Calculated properties

## Cu3Ga3Te4Se2 (space group C2)
r2SCAN+rVV10 results
volume: 25 Å3/atom

## KAsTeO₆ (space group Imma, No. 74)
r2SCAN results
calculated minimum direct band gap: 1.62 eV

## Ir₇As₅Te₃Se₈ (space group R3, No. 146)
r2SCAN+rVV10 results
bulk elastic modulus: 135 GPa

## Cd7Zn24GeSiTe31 (space group R3m)
r2SCAN results
modulus of rigidity: 22 GPa
tensile modulus: 57 GPa

## Sc₆Ni₅ (space group Immm, No. 71)
r2SCAN results
volume: 17 Å3/atom

## W₂Mn₄Fe₈Si₄Bi₅ (100) surface (space group Cmmm, No. 65)
r2SCAN results
work function φ: 4.3 eV

## ReTeS (space group F-43m)
r2SCAN+rVV10 results
E_f: -0.4 eV per atom

## YNiGe (112) surface (space group I4₁md, No. 109)
r2SCAN results
remark: on the Ni side of (112), nearest to Ni
r2SCAN energy of CH₄ fragments coadsorbed on neighboring sites: -0.44 eV

## MnAlTi₅TaO₁₆ (space group P2, No. 3)
r2SCAN+U results
remark: the magnetic order is undecided
highest magnetic moment on any atom: 2.60 Bohr magnetons
μ0M: 0.14 T
ferromagnetic stabilization energy relative to the lowest competing magnetic order: -1 meV per magnetic atom

## calcium gadolinium aluminate (CaGdAlO₄) (space group Cmcm, No. 63)
r2SCAN results
net magnetic moment μ: 0.0 μB per atom

## ordered Hg₀.₅Cd₀.₅O (112̄0) surface (space group R3̄m, No. 166)
r2SCAN results
surface energy γ: 0.6 J/m²

## Ba₂Sc₅Pt₄Sb₅S₂ (space group I4̄m2, No. 119)
r2SCAN results
ρ: 7.37 g/cc
energy above the convex hull of competing phases: 60 meV per atom
atomization energy per atom: 5.12 eV per atom
total density of states (TDOS) at EF: 0.10 per eV per atom

## Cs₂In₆Ge₃Te₁₄ (space group P3̄m1, No. 164)
r2SCAN+rVV10 results
bulk elastic modulus: 19 GPa

## ordered GaTe₀.₅Se₀.₅ (101̄3) surface (space group P6₃mc, No. 186)
r2SCAN+rVV10 results
remark: may be polar
surface energy γ: 0.6 J/m²

## Sc₂Ti₆C₇ (space group C2/m, No. 12)
r2SCAN results
E_f: -0.9 eV per atom

## Ni₄GeTe₇ (0001) surface (space group P3m1, No. 156), slab: large
r2SCAN results
ΔE_H* (r2SCAN): 0.26 eV
CO adsorption energy (r2SCAN): -0.06 eV
ΔE(H*) − ΔE(CO*) computed with r2SCAN: 0.32 eV

## BaZn₃O₄ (space group P2₁/m, No. 11)
HSE06 results
calculated minimum direct band gap: 3.32 eV
calculated band gap in the presence of spin-orbit coupling: 3.30 eV

## RbCoSe₂ (010) surface (space group C2/c, No. 15)
r2SCAN+rVV10 results
work function φ: 4.1 eV

## AcMg₃Sb₃ (101̄1) surface (space group R3̄, No. 148)
r2SCAN+rVV10 results
surface energy γ: 0.7 J/m²

## B2 TaMo
r2SCAN results
modulus of rigidity: 81 GPa
tensile modulus: 218 GPa

## Nb₁₅VMn₁₅Si (space group R3m, No. 160)
r2SCAN results
E_f: 0.0 eV per atom

## Sr₄ON₂ (space group P2/m, No. 10)
r2SCAN results
bulk elastic modulus: 50 GPa

## PbS (space group Cmcm)
optB86b-vdW results
sliding barrier ΔE_slide: 1.97 meV/Å^2
sliding energy barrier (higher value if there are two interlayer gaps): 1.97 meV/Å^2

## Zn₃Ga₂N₄ (space group P6₃mc, No. 186)
r2SCAN results
ρ: 6.26 g/cc
atomization energy per atom: 3.51 eV per atom

## Zr₃SiC (space group Cmcm, No. 63)
r2SCAN results
volume: 17 Å3/atom

## Y₂ZnGa₂O₇ (space group Pnnm, No. 58)
r2SCAN results
volume: 12 Å3/atom

## pyrochlore Y2Hf2O7 (space group Fd-3m)
r2SCAN+rVV10 results
ρ: 7.57 g/cc
energy above the convex hull of competing phases: 35 meV per atom
atomization energy per atom: 7.71 eV per atom

## MnNi₂Al₃ (0001) surface (space group P3̄m1, No. 164)
r2SCAN results
surface energy γ: 1.7 J/m²

## Hf₃NbC₄ (space group P6₃/mmc, No. 194)
PBEsol results
bulk elastic modulus: 266 GPa

## HfGeO₃ (space group R3̄, No. 148)
r2SCAN results
E_f: -2.6 eV per atom

## Gd₂MgHfO₆ (space group Ibca, No. 73)
r2SCAN results
volume: 14 Å3/atom

## ilmenite-type zinc metagermanate (space group R3̄, No. 148)
r2SCAN results
net magnetic moment μ: 0.0 μB per atom